Simulation summary

At the RPBE level, a single Pt adatom on Pt(111) with a quarter monolayer of Cl (remark: the same calculation in r2SCAN+rVV10 missed its lab check on metal adatoms; the adatom is metastable, as it's lower once it enters or rearranges the surface; the clean slab's structure differs between functionals; the added element's arrangement is assumed) shows an adsorption energy from the free atom (negative if bound) of -4.869 eV.
According to r²SCAN+rVV10, a single Co adatom on Al(111) with Si in a quarter of its top layer (remark: this method missed its lab check on metal adatoms; the adatom is metastable, as it's lower once it enters or rearranges the surface; it's partly embedded in the top layer; the added element's arrangement is assumed) has an adsorption energy from the free atom (negative if bound) of -4.112 eV.
At the r²SCAN+rVV10 level, one Pt adatom on the Cu(110) surface biaxially compressed by 1.5% (remark: this method missed its lab check on metal adatoms) shows an adsorption energy from the free atom (negative if bound) of -5.831 eV.
According to r²SCAN+rVV10, a single W adatom on Ta(110) with Cr in a quarter of its top layer (remark: this method missed its lab check on metal adatoms; the added element's arrangement is assumed) has an adsorption energy from the free atom (negative if bound) of -6.720 eV.
At the r²SCAN+rVV10 level, an individual Ti adatom on Au(111) at +1.5% (tensile) in-plane biaxial strain (remark: this method missed its lab check on metal adatoms) shows an adsorption energy from the free atom (negative if bound) of -3.751 eV.